Calculated properties

Crystal, Space group, System, measured, Method, Remark, Result
ordered W0.5Mo0.5Pt, Pmmm, -, -, optB88-vdW, -, calculated Eg 0.00 eV
cadmium metaphosphate, P-31m, -, -, r²SCAN, -, hole eff. mass (directional harmonic avg.) 1.367 m_0
Hf3Cu2Zn, P4/mmm, -, -, r²SCAN, -, net spin moment 0.27 Bohr magnetons per atom
Cl5GaNa4, C2/m, -, -, PBEsol, doubtful, CBM effective mass 1.28 m_0
AlCuO8W2, C2/c, -, -, r²SCAN, doubtful, hole eff. mass (directional harmonic avg.) 3.009 m_0
CaFe2Ge4Ir2Sr, C222, -, -, PBEsol+DMFT, doubtful: the result may owe much to the strain of another method's geometry, highest long-lived on-site d-electron moment in the paramagnetic (PM) phase 1.303 Bohr magnetons; largest instantaneous d-shell magnetic moment 2.091 Bohr magnetons; quasiparticle mass enhancement 2.245
Cu4Mo, I4/m, -, -, r²SCAN, -, ρ0λ along c 11.39 10⁻¹⁶ Ω m²
S2Se2TeZn5, R3m, +3% equibiaxial strain in (10-10), -, PBEsol, -, wavenumber of the lowest-lying optical phonon at the Brillouin zone centre (negative if imaginary) 34.88 cm-1
RbVN2, I-42d, -, -, r²SCAN, -, cell volume per atom 17.1 Å3/atom
diniobium pentoxide, P21/m, -, Nb2O5 (amorphous): band gap 3.4 eV, r2SCAN+D3(BJ)-ATM, -, calculated Eg 3.13 eV
Br6GaRb2Sc, R-3, -, -, vdW-DF3-opt1, -, cell volume per atom 32.8 Å3/atom
Cu4NbRh, F-43m, -, -, PET-MAD-S 1.6 (machine-learned potential), -, wavenumber of the lowest-lying optical phonon at the Brillouin zone centre (negative if imaginary) 110.9 cm-1